Simulation summary

Compound; Symmetry; Case; Functional; Result
Sc2ZrAg; Fm-3m; (111)-oriented surface; DFT (r2SCAN); surface energy σ 1.4 J/m²
Nd2CuSn6; Cmmm; (151) surface; DFT (r2SCAN); work function Φ 4.0 eV